Calculated properties

Al₆P₅N [P31m, No. 157] / PBE / single-crystal elastic constant C13: 42.98 GPa / single-crystal elastic constant C33: 188.9 GPa / single-crystal elastic constant C44: 41.32 GPa / polycrystalline Poisson's ratio ν (Hill average): 0.264 / hardness (Vickers, empirical estimate): 7.596 GPa / aggregate compressional wave velocity V_P: 8.056 km/s
Zn₄TeSe₂S [P-42m, No. 111] / PBEsol / single-crystal elastic constant C13: 51.74 GPa / single-crystal elastic constant C33: 87.95 GPa / single-crystal elastic constant C44: 38.82 GPa / polycrystalline Poisson's ratio ν (Hill average): 0.306 / aggregate compressional wave velocity V_P: 4.398 km/s / transverse sound velocity v_t of the polycrystalline aggregate: 2.326 km/s